First-principles data

* (11-20) ordered Sn0.5Ge0.25Si0.25 surface [R3m], film thickness: 8.4 Å, termination: H: PBE+D3(BJ) ionization potential (IP) 4.48 eV